Simulation summary

According to r²SCAN+rVV10, F-43m AlAs(100) on F-43m ZnSe(100), fit 2 has a work of separation W_sep of 2.72 J/m², a shortest interfacial contact distance of 2.39 Å and an interfacial dipole shift of -0.455 eV.

At the r²SCAN+rVV10 with HSE06 band edges level, a Fm-3m Cu (111) contact to F-43m ZnS (111)B, lattice match 4 (remark: this method failed a lab check: a barrier's change between two metals on one substrate) shows a barrier height ΦBn of 1.62 eV and a barrier height ΦBp of 1.78 eV. Experimentally, Cu on ZnS has a Schottky barrier for electrons of 1.75 eV (300 K, n-type, highest reported value).